Calculated properties

* hydroxyl-terminated α-Al₂O₃(0001) at a bridging OH coverage of 15.3 nm⁻², Al atom (bonded to H and 2 C, and to O of the surface) of intact adsorbed AlHMe2, surface coverage 0.73 nm⁻²: r2SCAN ΔSCF on r2SCAN+rVV10 geometries (remark: its lab check passed, but had no case like this; its calibration, in a metal, may not carry over) core-level Al 2p3/2 binding energy (from the vacuum level of the adsorbate-free surface, calibrated to one measured line) 77.09 eV